Computed values

Crystal, System, Functional, Remark, "Lower bound on the uptake rate on Cu(111) relative to that on SiOCH at 250 °C, as log10", Upper end of the range of log10(rate on Cu(111) / rate on SiOCH) for uptake at 250 °C
"bare Cu(111) versus methylated amorphous SiO2 (a model of SiOCH), with 2.8 Si-CH3 and 1.4 OH per nm²", "initial uptake of Si2Cl6 after the inhibitor butanethiol (100 Pa; a layer with a one-molecule gap in each cell wherever it stays), precursor at 10 Pa", transition-state theory on rev-vdW-DF2//r²SCAN+rVV10 (no better than guessing on published processes), "this method missed its lab check on sticking probabilities; first steps on ideal surfaces, not a film's selectivity; one patch of a glass that a learned potential made; the limits are for a further step that takes 1 s or no time; the slab may have a lower form; this approach missed its lab check on selectivity", -12.1, -5.9